Crystal, System, Functional, Remark, BE(Si 2p3/2) relative to E_vac of the surface prior to adsorption (single-line experimental calibration) [eV], EB(Si 2p3/2) − EB(substrate Si 2p3/2) [eV], Initial-state contribution to the Si 2p3/2 core-level shift relative to the substrate peak [eV], Final-state (screening) contribution to the Si 2p3/2 binding energy shift from the substrate line [eV]
"Si(100)-(2×1) with two H atoms per dimer, one at each end", "surface Si atom (bonded to H and 2 Si, and to O of the adsorbate; level with the adsorbate-free surface's top heavy atom) beside reacted MoOCl4 (split into Cl4Mo (on H) and O (on Si)), 0.85 nm⁻² coverage", r2SCAN ΔSCF on r2SCAN+rVV10 geometries, "its lab check passed, but had no case like this; other products may be lower", 105.28, 1.43, 0.90, 0.53